Simulation summary

N2 on β-Ga2O3(010) with a fluorinated surface of 2.9 terminal and 8.7 bridging F per nm², molecularly adsorbed at 0.73 per nm² by r²SCAN+rVV10 (remark: the surface is metastable, as it has a lower form) → deformation energy of the surface 0.09 eV, deformation energy of the adsorbate 0.00 eV, interaction energy of the deformed adsorbate and surface -0.52 eV, nonlocal dispersion term of the adsorption energy -0.11 eV, zero-point energy change on adsorption 0.05 eV, highest harmonic wavenumber of the adsorbate 2450 cm-1
the gas-phase dissociative electron attachment e⁻ + SnF3Cl → SnF3⁻ + Cl by CCSD(T)//ωB97X-D3(BJ) (remark: not checked against measurements) → thermochemical threshold energy at 0 K -0.55 eV
amorphous InGaZnO4 (cooled at 3 K/ps), In atom (bonded to 5 O at 2.05 to 2.31 Å), defect-free, quenched sample 1 by LAK on r²SCAN geometries (remark: such values missed their lab check, which had only other elements; a learned potential made the glass; the sign means little, as η is near 1) → quadrupole coupling C_Q of ¹¹⁵In -274 MHz
the reaction CH3CH2OH* → CH3CHOH* + H* on Co(0001) by RPBE//rev-vdW-DF2 → activation barrier from the adsorbed reactant 1.11 eV, energy of the transition state relative to the gas-phase reactant 1.17 eV
the reaction NbCl5(g) + 13/2 SiH2I2(g) → NbSi2(s) + 5/4 SiCl4(g) + 13/4 SiI4(g) + 13/2 H2(g) by r²SCAN+rVV10//rev-vdW-DF2 (remark: this method missed its lab check, putting depositions too far uphill) → electronic reaction energy -2.29 eV, reaction free energy with each gas at 1 bar (200 °C) -3.48 eV, reaction free energy with each gas at 1 bar (300 °C) -3.69 eV, reaction free energy with each gas at 1 bar (400 °C) -3.91 eV
the gas-phase dissociative ionization e⁻ + GeCl3(OAc) → GeCl2(OAc) + Cl⁺ + 2 e⁻ by B2GP-PLYP-D3(BJ)//ωB97X-D3(BJ) (remark: not checked against measurements) → thermochemical threshold energy at 0 K 16.65 eV
alpha-MoTe2, zirconium atom occupying a molybdenum lattice site by HSE06 → zero phonon line (hole capture at charge -2) 0.65 eV, relaxation energy (hole capture at charge -2) 0.06 eV, emission peak if radiative (hole capture at charge -2) 0.59 eV, emission width at 300 K (hole capture at charge -2) 0.13 eV
amorphous In-Ga-Zn oxide (In:Ga:Zn = 1:1:4), Zn atom (with a share of the trapped electrons; neighbours O at 1.99, 1.99 and 2.17 Å; nearest metal Ga at 2.51 Å; 1.54 Å from the defect) at an O vacancy (charge 0; the missing O was bonded to 1 Ga and 2 Zn; nearest metals Zn at 1.5 Å, Ga at 1.6 Å, Zn at 1.8 Å, Zn at 3.4 Å and In at 3.6 Å) by r2SCAN (remark: such values missed their lab check; a learned potential made the glass; the sign means little, as η is near 1) → quadrupole coupling C_Q of ⁶⁷Zn 17.3 MHz, field-gradient asymmetry η 0.91
MgO in #225, O knock-on, E_PKA = 42.8 eV, one run, T = 0 K, 184 atoms, CN = 6 (Mg), initial velocity along [0.2 -0.44 1], 26° off the PKA→bonded neighbor vector, impact parameter b = 0.8 Å to Mg 4.6 Å ahead by HSE06 on r²SCAN geometries (remark: not checked against measurements) → energy stored in the relaxed damage 9.68 eV
aqueous cleavage of the Si-O bond of Si(OH)3-OB(OH)3⁻ (a cluster model of borosilicate glass) by acid hydrolysis with H3O⁺, associative pathway, 3 additional explicit waters, etchant concentration 1 mol/L by r²SCAN-D4/SMD//B3LYP-D4 (remark: this method missed its lab check) → Gibbs energy barrier at 25 °C (largest rise from the reactants or any minimum reached first) 62.0 kJ/mol, log10 of the Eyring rate per bond in s⁻¹ (25 °C, 1 mol/L of etchant) 1.9
the gas-phase reaction AlH3(N(CH3)3) → AlH3 + N(CH3)3 by rev-vdW-DF2//PBE0-D3(BJ) (remark: the same calculation in ωB97M-V missed its lab check) → reaction enthalpy at 298 K 124.7 kJ/mol
amorphous indium gallium zinc oxide with an atomic ratio of In:Ga:Zn = 10:1:1, O atom (of a hydroxyl; neighbours Ga at 1.95 Å (which has 4 O), In at 2.40 Å (6 O), In at 2.58 Å (6 O); H at 0.989 Å; 0.99 Å from the defect) at interstitial H (charge -1; as a hydroxyl; nearest metals Ga at 2.4 Å, In at 2.8 Å, In at 3.0 Å, In at 3.1 Å and In at 3.1 Å) by r2SCAN (remark: such values missed their lab check; a learned potential made the glass; metals trap two of the electrons, and in HSE06 such forms are almost never as stable as charge +1; includes a lasting rearrangement of the glass) → quadrupole coupling C_Q of ¹⁷O 6.53 MHz, field-gradient asymmetry η 0.72
gas-phase dissociative ionization e⁻ + BH2Et → BH2⁺ + C2H5 + 2 e⁻ by PBE0-D3(BJ)//ωB97X-D3(BJ) (remark: not checked against measurements) → thermochemical threshold energy at 0 K 12.66 eV
HfO2 (polar orthorhombic Pca2₁) doped with Sm on 6.25% of the cation sublattice and charge-balanced by vacancies on 1.56% of O sites, fully relaxed, single Hf30Sm2O63 SQS by r²SCAN+rVV10 → mean Bader charge of Sm 2.19 e, mean Bader charge of Hf 2.73 e, mean Bader charge of O -1.37 e
reaction CCHC* → CHC* + C* on Si-terminated HfSi(210) (axes b < c < a) by optB88-vdW//rev-vdW-DF2 (remark: the same calculation in rev-vdW-DF2 missed its lab check) → activation barrier from the adsorbed reactant 1.97 eV
O vacancy decorated with 2 H atoms near the amorphous HfO2/amorphous InGa3Zn2O8 interface, at a depth of 1.0 Å in amorphous HfO2 from interface 1 by HSE06 (remark: one site in one model) → net spin moment (charge state +2) 0.00 μB